DFT results

We ran DFT (PBE) on substitutional Pb on the Bi site in Li₂MgBi in P4/mmm (1 out of 8) (remark: doubtful) and found that its average DOS within approximately ±0.4 eV of the Fermi level is 0.295 states/eV per atom.
We ran DFT-LDA on neutral interstitial H in Ga₅N₂P₂As in R3m (40-atom host supercell) and found that its average DOS within approximately ±0.4 eV of the Fermi level is 0.095 states/eV per atom.
When substitutional Zn on the Pd site in ThPd₄Al₈ in I4/mmm (with 6.25% zinc) is calculated with r2SCAN meta-GGA, the average DOS within approximately ±0.4 eV of the Fermi level is 0.315 states/eV per atom.
We ran DFT (PBEsol) on a neutral vacant Al site (6-fold site) in TbAl₄ in Imma (30-atom host supercell) (remark: doubtful) and found that its average DOS within approximately ±0.4 eV of the Fermi level is 1.374 states/eV per atom and its spin polarization P close to the Fermi level is -76.34 %.
When substitutional Ag on the In site in InAu₂Bi in P-6m2 (with 25% silver) is calculated with DFT (PBE), the average DOS within approximately ±0.4 eV of the Fermi level is 0.359 states/eV per atom.
We ran r2SCAN meta-GGA on Li₂FeNiO₄ in I-4m2 (remark: doubtful) and found that its average DOS within approximately ±0.4 eV of the Fermi level is 0.287 states/eV per atom and its spin polarization P close to the Fermi level is 46.23 %.
When substitutional Cu on the Pt site in L12-ordered Fe₃Pt (1 out of 8) is calculated with DFT (PBEsol), the average DOS within approximately ±0.4 eV of the Fermi level is 1.092 states/eV per atom, the spin polarization P close to the Fermi level is -40.14 %, the net spin magnetic moment per cell is 65.23 Bohr magnetons and the largest on-site spin moment is 2.651 Bohr magnetons.
When substitutional Ge on the Si site (site 3 of 4) in CoNi₃Si₄ in Pm (1 out of 16) is calculated with DFT (PBEsol), the average DOS within approximately ±0.4 eV of the Fermi level is 0.290 states/eV per atom.